{"compound": "elementary step CH2C(CH2)CH2O* → TMM* + O* on Ru(10-15) (TMM = trimethylenemethane)", "system": "tmm: trimethylenemethane", "method": "rev-vdW-DF2", "remark": "not checked against measurements", "reaction energy at infinite separation of the adsorbed species [eV]": -1.19}
{"compound": "Si2H6* + I* → SiH3SiH2* + HI* step on the (111) surface of Mo", "method": "rev-vdW-DF2", "remark": "not checked against measurements", "reaction energy at infinite separation of the adsorbed species [eV]": 0.86}